First-principles data

We ran PET-MAD-S 1.6 (machine-learned potential) on a neutral V_Y center in tetragonal Y2TaPd9 (space group No. 123) (24-atom supercell, referenced to the pure elements) and found that its defect formation energy is 4.5 eV.

When trigonal Zr5Ge3O (space group No. 162) is calculated with SCAN, the DOS within ~0.4 eV of E_F is 0.410 states/eV per atom.

When IrRh2Pt (space group P4/mmm) is calculated with r²SCAN+SOC, the DOS within ~0.2 eV of E_F is 1.078 states/eV per atom and the average v_F is 4.447 10⁵ m/s.

We ran HSE06 on tetragonal LaZnNiGe2 (100) (space group No. 119) (6.2 Å slab) (remark: doubtful: it includes the strain energy of another functional's geometry) and found that its surface energy is 1.3 J m⁻².